DFT results

tetragonal (P42/nmc) Hf0.5Zr0.5O2, clamped to the polar phase's (101) plane at -2% biaxial strain, in its own lowest orientation, one quasi-random Hf16Zr16O64 cell / r2SCAN+rVV10 / mass per unit volume 8.474 g/cm^3 / effective infrared-active mode frequency 218 cm-1
SiH2 adsorbed on hydroxylated monoclinic HfO2(-111), with 2.3 terminal OH and 2.3 bridging OH per nm², coverage 0.76 per nm², intact / RPBE-D3//r2SCAN+rVV10 (remark: not checked against measurements) / adsorption energy (negative if bound) -2.23 eV
BN [F4̄3m, #216], anti-phase boundary on the (110) plane, after lateral sliding from ideal registry, at +3% strain along the plane normal, accounting for work done against the constant tensile load / r2SCAN meta-GGA (remark: not checked against measurements) / planar fault energy 5973 mJ/m²
hydroxylated α-cristobalite SiO₂(101) (single silanols, 4.9 OH/nm²), Mo atom (in Cl3H2MoO2; bonded to 2 O and 3 Cl, and to O of the surface) of the adsorbed product of the step O-MoOCl3* + H2O → O-MoCl3(OH)2* (earlier: MoOCl4 binds at O-H and loses Cl as HCl), 0.61 nm⁻² coverage / r2SCAN+rVV10 (remark: the product may have lower forms) / min. Mo-O bond distance 1.84 Å / length of the longest molybdenum–oxygen bond 1.85 Å / min. Mo-Cl bond distance 2.31 Å / length of the longest molybdenum–chlorine bond 2.42 Å / distance from adsorbate Mo to the bonded surface O atom 1.84 Å / vertical offset Δz from the highest non-H atom of the pre-adsorption surface 1.8 Å
CH₃CH₂OH-based thermal ALD of ruthenium from [Ru(η⁶-p-cymene)(η⁴-1,3-cyclohexadiene)] on Ru(0001), doses: 10 Pa for 2 s then 100 Pa for 10 s, with 5 s purges, chd: 1,3-cyclohexadiene, cymene: p-cymene / a mean-field microkinetic model on RPBE//rev-vdW-DF2 (worse than guessing on published processes) (remark: this model missed its lab check; the model has no sink for the precursor's carbon, so any that stays limits growth; no growth of Ru; that may be false, as this functional puts deposition too far uphill) / net Ru gain per ALD cycle at a substrate temperature of 100 °C 0.00 atoms/nm² / net Ru gain per ALD cycle at a substrate temperature of 200 °C 0.00 atoms/nm² / net Ru gain per ALD cycle at a substrate temperature of 300 °C 0.00 atoms/nm² / net Ru gain per ALD cycle at a substrate temperature of 400 °C 0.00 atoms/nm²
V_Ge near the interface of Si₀.₇₅Ge₀.₂₅ grown pseudomorphically on Si(001), 2.1 Å into the Si0.75Ge0.25 from interface 1, at a site bonded to 4 Si, Fermi level at the VBM of Si0.75Ge0.25, against Ge / HSE06 hybrid DFT (remark: one site in one model; a nearby site is lower; a lower state of another sort isn't counted; not checked against measurements) / formation energy of the +2 charge state 4.42 eV / formation energy of the +1 charge state 4.23 eV / formation energy of the 0 charge state 4.08 eV / formation energy of the -1 charge state 4.57 eV
amorphous phase of In-Ga-Zn-O with 1:2:1 cation stoichiometry, In atom (neighbours O at 2.08, 2.08, 2.14, 2.19 and 2.20 Å; nearest metal Ga at 3.23 Å), quenched structure 3, no defects / HSE06 ΔSCF on r2SCAN geometries (remark: not checked against measurements; a learned potential made the glass) / In 3d BE shift vs. mean In BE of the defect-free film 0.37 eV
one Re atom on free-standing monolayer h-BN with a 21.8° tilt boundary of pentagons and heptagons, with B-B bonds, where it lands from above / r2SCAN+rVV10 / Bader charge on the Re atom -0.08 e / m_Hirshfeld(Re) 2.94 μB / total magnetisation 3 μB / minimum Re–B distance 2.04 Å
gas-phase reaction Si(NMe2)(OMe)3 → Si(NMe2)(OMe)2 + OMe / ωB97M(2)//PBE0-D3(BJ) (remark: not checked against measurements) / enthalpy of bond dissociation at 298 K 512.8 kJ/mol
Be-doped rock-salt MgO (1 Be replacing Mg in 16 formula units), (001) film clamped to the lattice of TiN, space group Cm, pseudocubic axes a ≤ b / PBEsol on r2SCAN+rVV10 geometries (remark: not checked against measurements) / mean Mg Born charge Z* parallel to a 1.97 e / avg. Mg Born effective charge (BEC, bb component) 1.97 e / mean Z*cc(Mg) 1.96 e / mean Be Born charge Z* parallel to a 2.00 e / avg. Be Born effective charge (BEC, bb component) 2.00 e / mean Z*cc(Be) 2.05 e
gas-phase reaction Al(Me-amd)Cl2 → Al(CH3NC(CH3)NCH2)Cl2 + H, Me-amd: N,N'-dimethylacetamidinate / CCSD(T)//PBE0-D3(BJ) (remark: not checked against measurements) / ΔH_rxn at 298 K 374.6 kJ/mol
HfZrO4 [Pc], F on O's site next to W on Hf's site, an ordered alloy, in its lowest form at each charge / HSE06 hybrid DFT (remark: the supercell may bias an open shell's anisotropy; not checked against measurements) / formation enthalpy change ΔHf of the defect (q = -1, EF = E_VBM) at -1.5% hydrostatic volumetric strain 102 meV / formation enthalpy change ΔHf of the defect (q = -1, EF = E_VBM) at +1.5% hydrostatic volumetric strain -100 meV / strain-induced shift in formation energy under -2% in-plane biaxial strain on (001), q = -1, EF = E_VBM 9 meV / strain-induced shift in formation energy under +2% in-plane biaxial strain on (001), q = -1, EF = E_VBM -136 meV / formation energy change ΔE_form at the VBM for defect charge -1 (uniaxial stress ∥ [100], -1% strain) -9 meV / formation energy change ΔE_form at the VBM for defect charge -1 (uniaxial stress ∥ [100], +1% strain) 3 meV
lone Ru adatom at a square-microfaceted A step on Ir(111) / transition-state theory on PBEsol with r2SCAN+rVV10's prefactor (remark: the same calculation in r2SCAN+rVV10 missed its lab check on barriers; functionals disagree on its spin) / jump rate per path over the step edge to the lower terrace at 25 °C 1.1 s⁻¹ / jump rate per path over the step edge to the lower terrace at 100 °C 340 s⁻¹ / jump rate per path over the step edge to the lower terrace at 250 °C 230000 s⁻¹ / jump rate per path over the step edge to the lower terrace at 400 °C 8.4e+06 s⁻¹
CSi [F4̄3m, #216], 90° Shockley partial dislocation, Burgers vector 1/6⟨112⟩, line along ⟨110⟩, glide plane (111), core structure: glide set, with the single-period reconstruction, dipole array with cores 15 Å apart / r2SCAN meta-GGA (remark: not checked against measurements) / θ_min at the C core 96 ° / largest bond angle in the C core 134 ° / lower bound of the signed atomic volume change (Voronoi, vs. bulk) at the carbon core -8.4 % / most positive relative deviation of an atom's Voronoi cell volume from its bulk value at the C core 6.5 %
gas-phase reaction e + LaCl₂ → LaCl + Cl⁺ + 2e / B2GP-PLYP-D3(BJ)//ωB97X-D3(BJ) (remark: not checked against measurements; a ground state's spin is unsure) / thermodynamic threshold energy at 0 K 18.13 eV
CZr [Fm3̄m, #225], decohesion between adjacent (110) planes, zirconium and carbon in the top layer of each fracture surface, split between planes spaced 1.67 Å apart / r2SCAN meta-GGA / rigid decohesion energy at an opening of 0.15 Å 0.181 J/m2 / rigid decohesion energy at an opening of 0.3 Å 0.628 J/m2 / rigid decohesion energy at an opening of 0.45 Å 1.227 J/m2 / rigid decohesion energy at an opening of 0.6 Å 1.893 J/m2 / rigid decohesion energy at an opening of 0.8 Å 2.791 J/m2 / rigid decohesion energy at an opening of 1.05 Å 3.816 J/m2
CH₂NCH₂* + O* → CH₂NCH* + OH* step on the (111) surface of Cu / r2SCAN+rVV10//rev-vdW-DF2 (remark: not checked against measurements) / reaction energy relative to isolated adsorbed species, without coadsorbate interactions 0.09 eV
BPSG dielectric containing three boron and two phosphorus atoms per 14 silicon atoms (represented by Si₂₈B₆P₄O₇₅), reaction B-O + NH3 → B-NH2 + H-O of one molecule with one B-O bond, average of 3 typical bonds / r2SCAN+rVV10 (remark: this method missed its lab check on reaction energies; the glass is a bond-switching model) / product-state energy with the free molecule plus empty glass as the zero of energy (negative = more stable) 0.10 eV
a-HfO₂/a-Al₂O₃ interface with a nearby oxygen vacancy, 0.9 Å into the amorphous HfO2 from interface 1, total charge 0, reaction: among the atoms of the O vacancy + H2, a step that breaks Hf-H, Hf-H and Al-H and forms Hf-H, Hf-H and Al-H / RPBE + transition-state theory with a kT/h prefactor (remark: one path at one site in one model; a more direct path may be much lower; not checked against measurements) / log₁₀ of the forward reaction rate (s⁻¹) including zero-point energy at 125 °C -8.0 / log₁₀ of the forward reaction rate (s⁻¹) including zero-point energy at 400 °C 0.8 / log10(k_reverse [s⁻¹]) at 125 °C, incl. ZPE -8.0 / log10(k_reverse [s⁻¹]) at 400 °C, incl. ZPE 0.8
amorphous phase of In-Ga-Zn-O with 3:2:1 cation stoichiometry, In atom (neighbours O at 2.10, 2.11, 2.16, 2.17 and 2.21 Å; nearest metal Zn at 3.37 Å; 5.11 Å from the defect) at an O vacancy (charge +1; the missing O was bonded to 3 In; nearest metals In at 2.1 Å, In at 2.2 Å, In at 2.3 Å, Ga at 3.0 Å and Ga at 3.4 Å) / r2SCAN meta-GGA (remark: a learned potential made the glass; it may ionize in a larger cell; this form is never the stable one in HSE06) / s-orbital spin population in the atom's PAW sphere 0.004 electrons / p-electron spin moment of the atom within its PAW sphere 0.001 electrons / d spin density integrated over the atom's PAW sphere 0.000 electrons
N on O's site in amorphous In-Zn oxide (In:Zn = 1:1), at an O site originally bonded to Zn at 1.87 Å, Zn at 1.95 Å, In at 2.03 Å / HISS (remark: a learned potential made the glass; not checked against measurements, and a related check on crystals missed; a single hole may be bound too weakly; one site in one model) / effective Hubbard correlation energy U of the defect 0.63 eV
clean C54-TiSi₂(001), reaction HfCl4 → HfCl3* + Cl* at a full inhibitor layer of butanethiol (bound by BuSH → C4H9S* + H*; 5.1 per nm²), surface cell area 1.57 nm² / optB88-vdW//r2SCAN+rVV10 (remark: not checked against measurements; an unconfirmed saddle; the inhibitors move aside, over an unknown barrier; the slab has a lower form) / apparent barrier (transition state vs. separated reactants) 2.01 eV / activation energy Ea referenced to the adsorbed state 2.57 eV / TS energy on the inhibited surface relative to that on the uninhibited surface, each at its best site 5.23 eV
the gas-phase dissociation GeBrI → GeBr + I / r2SCAN-D4//ωB97X-D3(BJ) (remark: not checked against measurements) / ΔE_diss(0 K) 2.80 eV
Be-doped rock-salt MgO (2 Be replacing Mg in 16 formula units), one quasi-random cell, (111) film clamped to the lattice of NbN, space group P1, pseudocubic axes a ≤ b ≤ c / DFT-LDA (remark: the same calculation in PBEsol on the r2SCAN+rVV10 structure missed its lab check) / electronic dielectric constant along a 3.20 / b-axis optical permittivity 3.21 / clamped-ion dielectric constant in the c direction 3.23